{"formula": "Zr₈AgAuIn₂", "sg": "C2/m, #12", "xc": "optB88-vdW", "remark": "doubtful: it includes the strain energy of another functional's geometry", "energy of mixing from Zr4AgIn and Zr4AuIn in the Cmmm structure [meV/atom]": 0.278}